{"compound": "amorphous Si2N2O terminated with 1.7 NH2, 3.4 OH and 3.4 NH groups per nm²", "system": "etch step (*N)(*O)2Si(NH2) + HCl(g) → (*N)(*O)2SiCl + NH3(g) (HCl replacing NH2), central Si with r(Si–O) = 1.63, 1.64 Å and r(Si–N) = 1.71, 1.72 Å before reaction, scissile bond 1.71 Å, A_cell = 1.18 nm²", "method": "r2SCAN+rVV10", "remark": "one patch of a glass that a learned potential made; one site of one small amorphous model; the saddle covers only a later part of the step; the surface is metastable, as it has a lower form", "Si-Cl distance at the transition state (a bond that the reaction forms) [Å]": 2.26, "N-H distance at the transition state (a bond that the reaction forms) [Å]": 1.02, "chlorine–hydrogen separation in the transition state for the bond that breaks [Å]": 2.90, "silicon–nitrogen separation in the transition state for the bond that breaks [Å]": 2.09}
{"compound": "β-Si3N4(10-10) slab capped with 4.5 NH2/nm² and 4.5 NH/nm²", "system": "etch step (*N)2SiF2 + HCl(g) → (*N)SiClF2 + *NH (HCl breaking the Si-N back bond; once the site has reacted with 1 HF), 1.32 nm² supercell", "method": "r2SCAN+rVV10", "remark": "the saddle covers only a later part of the step", "Si-Cl distance at the transition state (a bond that the reaction forms) [Å]": 2.26, "N-H distance at the transition state (a bond that the reaction forms) [Å]": 1.04, "chlorine–hydrogen separation in the transition state for the bond that breaks [Å]": 2.09, "silicon–nitrogen separation in the transition state for the bond that breaks [Å]": 2.21}